Simulation summary

| compound | symmetry | case | functional | calculated E$_{gap}$ [eV] |
|---|---|---|---|---|
| AgCl$_6$Ta | R$\bar{3}$ | (0001) in-plane biaxial strain of +0.75% | RS-DDH+SOC | 4.11 |
| C$_4$Cr$_4$N$_2$NbTa | Imm2 | - | PBEsol+DMFT | 0.00 |